We ran transition-state theory on HSE06-D3(BJ)//r2SCAN+rVV10 on the reaction Co(CO)3(NO) → Co(CO)2(NO)* + CO on amorphous Si3N4, surface groups: 4.3 NH2/nm² + 4.3 NH/nm² (at a gas pressure of 10 Pa, in a 1.16 nm² simulation cell) (remark: not checked against measurements; its edge-sharing tetrahedra may be unusually reactive; its electronic state is in doubt; one patch of a glass that a learned potential made; the slab has a lower form) and found that its Arrhenius activation energy for desorption of the gaseous product at 250 °C is 0.15 eV and its log10 k_des (k_des in s⁻¹) for the gaseous product at 250 °C is 12.4.
We ran transition-state theory on r2SCAN+rVV10 on the reaction O-H* + Ru(EtCp)2 → O-Ru(EtCp)* + EtCpH (Ru(EtCp)2 = bis(ethylcyclopentadienyl)ruthenium) at a full inhibitor layer of pivalic acid (bound by tBuCOOH + OH* → C5H9O2* + H2O; 2.8 per nm²), less one molecule per cell, on amorphous SiO2 with 4.1 OH per nm² (1.45 nm² cell, gas at 10 Pa) (remark: not checked against measurements; one patch of a glass that a learned potential made; the separated products may be too high; the slab has a lower form; with estimated vibrations) and found that its Arrhenius activation energy for desorption of the gaseous product at 250 °C is 1.23 eV, its log10 of the pre-exponential of the product desorption step in s⁻¹ at 250 °C is 17.7 and its log10 k_des (k_des in s⁻¹) for the gaseous product at 250 °C is 5.8.
We ran transition-state theory on rev-vdW-DF2//r2SCAN+rVV10 on the reaction OH* + Hhfac → hfac* + H2O (Hhfac = hexafluoroacetylacetone (enol)) on amorphous HfO2 with 6.7 OH/nm² (at a gas pressure of 10 Pa, in a 1.19 nm² simulation cell) (remark: not checked against measurements; one patch of a glass that a learned potential made; other bonds change too; with estimated vibrations) and found that its Arrhenius activation energy for desorption of the gaseous product at 250 °C is 1.64 eV and its log10 k_des (k_des in s⁻¹) for the gaseous product at 250 °C is -0.7.
When the reaction O-H* + MoO2Cl2 → O-MoO2Cl* + HCl at a full inhibitor layer of HCOOH (bound by HCOOH + OH* → CHO2* + H2O; 4.5 per nm²), less one molecule per cell, on amorphous Al2O3 with 7.2 OH per nm² (1.11 nm² cell, gas at 10 Pa) is calculated with transition-state theory on rev-vdW-DF2//r2SCAN+rVV10 (remark: not checked against measurements; one patch of a glass that a learned potential made; the slab has a lower form; with estimated vibrations), the Arrhenius activation energy for desorption of the gaseous product at 400 °C is 0.31 eV and the log10 k_des (k_des in s⁻¹) for the gaseous product at 400 °C is 12.8.
We ran transition-state theory on HSE06-D3(BJ)//r2SCAN+rVV10 on the reaction Ru(tmm)(CO)3 → Ru(tmm)(CO)2* + CO (Ru(tmm)(CO)3 = tricarbonyl(trimethylenemethane)ruthenium) at a full inhibitor layer of trimethoxy(propyl)silane (bound by Si(nPr)(OMe)3 + H* → SiC5H13O2* + CH4O; 1.6 per nm²) on amorphous Ta2O5 with 4.7 OH/nm² (at a gas pressure of 10 Pa, in a 1.27 nm² simulation cell) (remark: not checked against measurements; one patch of a glass that a learned potential made; the slab has a lower form; with estimated vibrations) and found that its Arrhenius activation energy for desorption of the gaseous product at 250 °C is 0.26 eV and its log10 k_des (k_des in s⁻¹) for the gaseous product at 250 °C is 11.8.